Simulation summary

PBEsol gives ML GeS (structure type: SnS) (strain: -1% biaxial, structure: nonpolar, lattice: as in the polar phase) (remark: not checked against measurements) an E − E$_{polar}$ of 79.07 meV per 4-atom cell.